DFT (r2SCAN) predicts that tetragonal LaPt₃P in I4mm, no. 107 has a partial DOS of La 5d states at E_F per eV and La atom of 0.37, a partial DOS of La 4f states at E_F per eV and La atom of 0.072, a partial DOS of Pt 5d states at E_F per eV and Pt atom of 0.34 and a partial DOS of P 3p states at E_F per eV and P atom of 0.40.

DFT (r2SCAN) gives tetragonal CuAu₅Bi in P4/mmm, no. 123 a partial DOS of Cu 3d states at E_F per eV and Cu atom of 0.11, a partial DOS of Au 5d states at E_F per eV and Au atom of 0.11, a partial DOS of Bi 6s states at E_F per eV and Bi atom of 0.031 and a partial DOS of Bi 6p states at E_F per eV and Bi atom of 0.76.

DFT (r2SCAN) gives TaMnGaC in P63mc a partial DOS of Ta 5d states at E_F per eV and Ta atom of 0.27, a partial DOS of Mn 3d states at E_F per eV and Mn atom of 0.36, a partial DOS of Ga 4s states at E_F per eV and Ga atom of 0.011, a partial DOS of Ga 4p states at E_F per eV and Ga atom of 0.11 and a partial DOS of C 2p states at E_F per eV and C atom of 0.058.

DFT (r2SCAN) predicts that rhombohedral Y₃MgSc₃S₈ in R3̄m, no. 166 has a partial DOS of Y 4d states at E_F per eV and Y atom of 0.45, a partial DOS of Sc 3d states at E_F per eV and Sc atom of 0.75 and a partial DOS of S 3p states at E_F per eV and S atom of 0.049.